Relaxed structures from a DFT study of Si on Hf's site near the interface of HfO2 on Si(001)

They can include metastable forms and reference structures, such as a clean host or a free molecule. Learned potentials proposed many of the starting structures, and made any amorphous part.

A periodic cell (H8Hf77O180Si209), relaxed in HSE06:
474
Lattice="10.8885 10.8885 0 -10.8885 10.8885 0 -0.3885 -0.5417 31.6355" pbc="T T T"
O 1.337 9.353 0.188
O 1.324 20.229 0.185
O 1.186 4.132 0.306
O 1.181 15.016 0.295
Si -3.251 8.391 0.393
Si 7.621 8.379 0.388
Si 0.164 10.478 0.413
Si -5.521 10.719 0.437
Si 0.168 21.369 0.416
Si 5.345 10.699 0.456
Si 2.405 13.955 0.546
Si 2.409 3.072 0.553
Si -0.017 5.182 0.67
Si 2.387 8.216 0.718
Si -5.058 15.855 0.73
Si 5.835 15.855 0.737
Si -0.018 16.067 0.668
Si 2.392 19.106 0.709
Si -3.446 14.069 0.762
Si 7.438 14.062 0.766
Si 1.243 1.308 1.689
Si -1.56 9.475 1.702
Si 9.321 9.473 1.689
Si 1.238 12.197 1.686
Si -1.584 4.02 1.936
Si 3.977 4.097 1.937
Si -4.19 6.794 1.898
Si 6.694 6.787 1.901
Si -6.956 9.502 1.884
Si 3.923 9.491 1.908
Si -4.353 12.223 1.861
Si 6.528 12.214 1.858
Si -1.584 14.911 1.94
Si 3.972 14.983 1.93
Si 1.138 6.737 1.988
Si 1.142 17.626 1.98
Si -2.873 10.863 3.122
Si 8.012 10.856 3.118
Si -0.158 2.594 3.153
Si -5.605 8.118 3.234
Si -0.265 8.146 3.213
Si 5.284 8.111 3.244
Si -8.335 10.898 3.187
Si 2.545 10.9 3.192
Si -0.159 13.484 3.154
Si -0.266 19.034 3.203
Si 2.59 5.432 3.285
Si -2.84 5.465 3.299
Si -5.671 13.542 3.296
Si 5.211 13.538 3.29
Si 2.589 16.319 3.281
Si -2.839 16.355 3.304
Si 1.194 4.004 4.536
Si -4.22 9.505 4.531
Si 1.155 9.513 4.525
Si 6.668 9.503 4.534
Si -1.53 12.182 4.546
Si 9.357 12.179 4.542
Si 1.194 14.893 4.535
Si 1.156 20.401 4.518
Si 3.914 6.793 4.635
Si -7.013 12.197 4.638
Si 3.873 12.196 4.638
Si -4.259 14.944 4.579
Si 6.628 14.941 4.571
Si 3.915 17.684 4.626
Si -1.508 6.793 4.662
Si -1.506 17.686 4.661
Si -0.129 5.385 5.931
Si 2.517 8.158 5.924
Si -5.596 10.834 5.923
Si -0.189 10.837 5.929
Si 5.292 10.833 5.923
Si 10.699 10.837 5.927
Si -2.883 13.566 5.908
Si 8.003 13.564 5.904
Si -0.13 16.275 5.93
Si 2.516 19.045 5.92
Si 2.522 2.684 5.963
Si 5.271 5.402 5.96
Si -2.904 8.156 5.951
Si 7.986 8.158 5.954
Si 2.522 13.573 5.962
Si 5.271 16.289 5.952
Si 1.16 1.315 7.29
Si -1.52 4.034 7.263
Si 3.902 4.042 7.316
Si -4.255 6.776 7.288
Si 1.205 6.759 7.304
Si 6.633 6.781 7.293
Si -6.979 9.486 7.271
Si -1.534 9.488 7.314
Si 3.911 9.486 7.274
Si 9.352 9.491 7.317
Si -4.245 12.207 7.285
Si 1.162 12.202 7.29
Si 6.642 12.205 7.285
Si -1.519 14.926 7.266
Si 3.904 14.929 7.311
Si 1.204 17.648 7.303
Si -0.184 2.683 8.647
Si -2.873 5.409 8.611
Si -5.636 8.114 8.637
Si 5.252 8.12 8.646
Si -8.342 10.846 8.618
Si 2.55 10.847 8.619
Si -0.178 13.572 8.646
Si -2.875 16.3 8.612
Si 2.556 5.407 8.687
Si -0.174 8.113 8.661
Si -2.896 10.848 8.668
Si 7.988 10.85 8.675
Si -5.612 13.559 8.656
Si 5.277 13.558 8.655
Si 2.559 16.293 8.682
Si -0.178 19.001 8.66
Si -1.531 1.335 10.015
Si 1.177 4.027 10.023
Si -4.23 4.063 9.969
Si -1.528 6.736 10.014
Si -6.957 6.761 10.032
Si 3.933 6.761 10.039
Si -9.682 9.485 9.986
Si -4.283 9.469 10
Si 1.216 9.48 9.988
Si 6.599 9.476 10.015
Si -7.002 12.191 9.996
Si -1.527 12.222 10.008
Si 3.887 12.191 10
Si 1.184 14.914 10.022
Si -4.232 14.956 9.972
Si -1.535 17.626 10.015
Si -0.142 -0.031 11.339
Si -2.878 2.732 11.346
Si -2.937 8.073 11.343
Si 7.944 8.072 11.349
Si -0.129 10.864 11.33
Si -2.876 13.617 11.337
Si 2.533 2.652 11.377
Si -5.583 5.382 11.367
Si -0.165 5.39 11.401
Si 5.302 5.379 11.379
Si -8.333 8.131 11.36
Si 2.565 8.132 11.374
Si -5.66 10.821 11.355
Si 5.222 10.835 11.376
Si 2.547 13.547 11.385
Si -0.162 16.276 11.389
Si -1.526 9.47 12.573
Si 9.341 9.469 12.586
Si -4.311 12.277 12.6
Si 6.573 12.294 12.62
Si 3.928 3.999 12.703
Si 1.252 6.736 12.726
Si 3.94 14.904 12.709
Si 1.231 17.638 12.713
Si 1.189 1.304 12.78
Si -1.522 4.039 12.785
Si -4.259 6.718 12.784
Si 6.626 6.717 12.797
Si -7.004 9.468 12.767
Si 3.891 9.464 12.795
Si 1.2 12.193 12.782
Si -1.517 14.923 12.771
Si -2.896 10.907 13.79
Si 7.965 10.906 13.807
Si -0.185 8.13 13.945
Si -0.209 19.007 13.948
Si 2.653 5.368 14.101
Si -5.666 8.067 14.119
Si -5.643 13.525 14.095
Si 5.276 13.581 14.124
Si 2.646 16.284 14.076
Si -0.146 2.69 14.16
Si -2.889 5.365 14.183
Si 5.23 8.067 14.156
Si -8.354 10.822 14.166
Si 2.55 10.845 14.189
Si -0.12 13.596 14.155
Si -2.885 16.231 14.171
Si -4.213 9.579 15.134
Si 6.682 9.574 15.187
Si -1.646 1.267 15.284
Si -1.631 12.176 15.278
Si -1.42 6.761 15.389
Si -9.794 9.417 15.392
Si 1.141 9.388 15.419
Si -1.45 17.633 15.397
Si 1.292 4.051 15.509
Si -6.956 12.156 15.549
Si -4.291 14.845 15.509
Si 1.307 14.976 15.501
Si -4.28 4.026 15.586
Si -6.968 6.711 15.609
Si 3.956 6.664 15.634
Si 3.959 12.199 15.552
Si -2.771 8.344 16.42
Si 8.178 8.378 16.47
Si -0.543 10.572 16.544
Si 2.014 7.576 16.637
Si 10.335 10.585 16.595
Si 1.98 18.51 16.605
Si 0.337 5.85 16.684
Si -5.346 10.86 16.728
Si 5.57 10.929 16.747
Si -3.209 13.151 16.729
Si 7.719 13.188 16.746
Si 0.332 16.758 16.683
Si 2.883 2.921 16.903
Si 2.915 13.866 16.883
O 9.277 9.435 17.105
Si -5.69 15.977 17.056
Si 5.152 16.097 17.084
O -1.705 9.481 17.193
O -3.9 7.674 17.335
O -4.259 11.983 17.289
O 6.616 12.077 17.306
O 7.059 7.733 17.444
O 4.036 3.962 17.529
O 4.037 14.917 17.568
O -0.053 0.619 17.812
H -2.471 2.853 17.933
H -2.528 13.72 17.917
H 2.207 7.995 18.047
O -5.887 9.899 17.963
O 5.034 10.013 18.025
O -0.261 11.28 18.009
H 2.188 18.931 18.01
O -0.037 5.429 18.199
O 0.004 16.299 18.2
O 2.368 13.249 18.303
O 2.371 2.356 18.357
O -4.978 16.383 18.445
O -5.152 5.77 18.513
Hf -4.921 8.048 19.018
Hf 6.116 8.326 19.066
Hf -1.658 10.238 19.296
Hf 0.89 1.373 19.374
O -3.168 8.996 19.414
Hf 1.006 12.28 19.449
O 7.863 9.225 19.453
O -6.987 7.92 19.577
O 4.013 7.985 19.603
O -9.245 10.336 19.617
O 1.713 10.302 19.576
Hf -7.231 10.026 19.722
Hf 3.698 10.041 19.783
O -0.307 13.71 19.76
O -0.322 2.884 19.85
Hf -0.781 4.905 19.943
O -2.317 6.195 19.862
O -2.805 11.785 19.881
O -6.587 11.962 19.948
Hf -0.714 15.721 19.941
O -2.218 17.036 19.878
O 8.077 11.717 19.978
O 4.28 12.01 19.982
O 5.93 13.947 20.041
O -4.953 13.878 20.062
Hf -7.002 14.062 20.144
Hf 3.866 14.121 20.168
O -0.78 8.77 20.324
Si 8.895 10.259 20.305
Hf -4.076 15.845 20.327
Hf -4.087 5.027 20.428
O -0.877 19.825 20.399
O 2.487 4.627 20.455
O 2.428 15.495 20.483
O -2.425 3.822 20.593
O 6.564 7.163 20.598
O -5.401 9.76 20.61
O -2.383 14.668 20.579
O -4.387 7.155 20.731
O 5.604 9.851 20.705
O -0.579 0.382 20.775
O -0.392 11.278 20.764
Hf -4.658 11.83 20.765
Hf 6.191 11.991 20.793
O 4.827 5.106 20.991
O 4.78 15.986 21.025
O 2.053 2.004 21.057
Hf 3.36 6.634 21.088
O 2.062 12.895 21.067
Hf 3.335 17.551 21.136
Hf -2.522 7.878 21.178
Hf -2.474 18.623 21.152
Hf -1.682 12.916 21.347
Hf -1.67 2.132 21.397
O 0.337 5.308 21.53
Hf -10.024 9.611 21.49
Hf 0.854 9.595 21.492
O 1.535 7.672 21.562
O 0.317 16.191 21.572
O 1.498 18.567 21.563
O -7.905 10.07 21.653
O 2.993 10.083 21.692
O 8.134 9.941 21.765
O -3.275 9.902 21.897
O -3.558 12.849 22.173
O 7.332 12.908 22.224
O -6.887 13.847 22.2
O 3.992 13.839 22.214
Hf 1.679 3.837 22.252
O -6.463 7.692 22.328
O 4.446 7.666 22.334
Hf 1.65 14.737 22.305
O -1.756 6.382 22.43
O -3.983 15.934 22.439
O -4.014 4.972 22.491
O -0.234 13.733 22.546
O -1.713 17.312 22.499
O -0.237 2.883 22.594
O -5.651 11.42 22.633
Hf -5.205 9.158 22.745
O 5.24 11.468 22.662
Hf -7.716 11.817 22.704
Hf 5.61 9.14 22.818
Hf 3.191 11.821 22.752
O 3.044 5.485 22.902
O -0.694 8.768 22.864
O 3.027 16.372 22.937
Hf 0.161 6.789 22.993
Hf 0.215 17.697 23.049
O -0.545 19.673 23.019
O 7.371 8.06 23.111
O -3.488 7.983 23.25
O -9.769 10.771 23.201
Hf -5.856 15.475 23.163
Hf 4.995 15.454 23.215
O 1.084 10.684 23.26
O -1.662 11.667 23.398
O 9.232 11.706 23.506
O 2.054 2.33 23.682
Hf -2.281 9.776 23.718
O 2.026 13.186 23.691
Hf 8.7 9.776 23.765
Hf -3.056 6.031 24.027
Hf -3.057 16.927 24.021
Hf 0.232 1.54 24.106
O 0.877 5.089 24.061
Hf -4.112 12.419 24.078
Hf 0.19 12.401 24.083
Hf 6.822 12.393 24.133
O 0.885 15.958 24.09
O 1.64 7.773 24.335
O 6.769 10.367 24.261
O -4.901 14.184 24.33
O -4.227 10.395 24.419
O 5.874 14.103 24.399
O 1.701 18.645 24.365
O -5.157 6.005 24.532
O 5.749 6.043 24.506
O -7.582 10.684 24.487
O 3.306 10.699 24.523
O -0.954 6.675 24.842
O -5.918 8.624 24.757
O 4.972 8.666 24.779
Hf 2.622 6.029 24.932
O -0.911 17.574 24.888
Hf 2.637 16.906 24.98
O 3.691 4.303 25.075
O 3.664 15.161 25.086
O -2.339 4.432 25.24
O -2.345 15.367 25.23
Hf -9.206 9.618 25.264
Hf 1.641 9.617 25.264
O 0.231 13.776 25.539
O 0.285 2.905 25.573
O -5.75 12.282 25.592
O -2.039 9.637 25.707
O 5.217 12.192 25.689
Hf -0.357 4.843 25.779
O -3.23 7.067 25.841
O 8.871 9.665 25.758
O -10.146 11.324 25.79
O 0.714 11.324 25.786
O -2.905 12.44 25.76
O 7.977 12.419 25.835
Hf -0.361 15.732 25.791
O -3.218 18.046 25.776
Hf -6.095 10.321 25.876
Hf 4.712 10.299 25.99
Hf -5.203 7.297 26.102
Hf 5.696 7.291 26.102
Hf -6.503 13.937 26.391
Hf 4.429 13.907 26.366
O 1.435 5.711 26.547
O -7.206 6.853 26.516
O 3.675 6.889 26.466
Hf -1.473 7.798 26.569
O 1.428 16.584 26.574
Hf -1.449 18.698 26.593
O 0.337 8.755 26.721
O 0.359 19.643 26.732
O -7.82 9.527 26.774
O 3.005 9.54 26.821
Hf -3.049 3.308 26.916
O -4.917 4.18 26.913
Hf -3.068 14.196 26.868
O -4.926 15.086 26.897
O -4.656 9.225 27.046
O 6.214 9.224 27.055
Hf -2.871 10.777 27.311
O 2.544 13.595 27.326
Hf 0.518 1.858 27.378
O 2.542 2.73 27.354
O -1.072 3.425 27.385
Hf 8.041 10.782 27.373
Hf 0.495 12.741 27.354
O -1.091 14.313 27.369
O -0.97 6.027 27.517
O -0.987 16.915 27.538
O -1.034 0.536 27.896
O -6.367 11.232 27.94
O -1.059 11.413 27.862
O 4.485 11.202 28.006
O -3.762 12.606 28.033
O -4.755 6.749 28.116
Hf 2.382 6.712 28.117
O 6.15 6.749 28.094
O 7.142 12.609 28.113
Hf 2.368 17.572 28.147
O -1.986 8.925 28.213
O 8.937 8.939 28.242
O -9.42 11.136 28.554
O 1.431 11.134 28.565
O 3.714 5.31 28.652
Hf -0.076 9.75 28.693
O 3.705 16.181 28.695
Hf -0.037 20.644 28.706
O -3.041 4.357 28.761
Hf -7.736 9.953 28.798
O 4.753 13.84 28.778
O -6.126 13.862 28.783
O -3.051 15.225 28.751
Hf -5.017 4.904 28.896
Hf 3.099 9.958 28.878
Hf -5.011 15.786 28.893
Hf -0.739 4.67 29.037
O -9.22 8.488 28.994
O 1.625 8.487 29.003
Hf -0.759 15.539 29.039
O 0.578 3.016 29.098
O 0.564 13.887 29.078
Hf 2.543 14.507 29.149
Hf 2.548 3.652 29.171
O 1.251 5.404 29.187
O 4.334 8.41 29.205
O -6.494 8.459 29.238
Hf -4.511 8.496 29.181
Hf 6.322 8.484 29.192
O 6.922 10.435 29.212
O -3.938 10.459 29.187
O 1.235 16.267 29.199
Hf -5.229 12.069 29.281
Hf 5.649 12.067 29.316
O -3.401 7.377 30.501
O 7.449 7.362 30.492
O -0.664 10.241 30.531
O 10.246 10.264 30.534
O 4.407 10.83 30.669
O -6.433 10.873 30.653
O 2.779 13.325 30.748
O -5.499 4.848 30.813
O -8.1 13.349 30.759
O -5.521 15.747 30.807
O -1.083 5.127 30.929
H -3.618 13.188 30.919
H 7.253 13.184 30.919
O -1.1 16.004 30.93
H 2.654 7.004 31.198
H 2.652 17.893 31.185
O -4.794 9.03 31.595
O 6.061 9.006 31.593
